[CHGNet 0.3.0+D3(BJ) (machine-learned potential)] In₅Sc₃N₈ (No. 35), +1.5% (010) biaxial strain: energy relative to the unstrained structure = 2.597 meV atom⁻¹, average in-plane stress (tensile positive) = 1.869 GPa